Computed values

1. α-cristobalite SiO₂(101) surface with 4.9 single silanol groups per nm², band of the umbrella of CH3 bonded to N (mixed with the antisymmetric deformation of CH3 bonded to Si; 2 modes per cell) at the reacting site after the step O-H* + SiMe2(NMe2)2 → O-SiMe2(NMe2)* + HNMe2, computational cell 1.6 nm² in area: r²SCAN+rVV10 (remark: the product may have lower forms) weight of the assigned motion in the band 79 %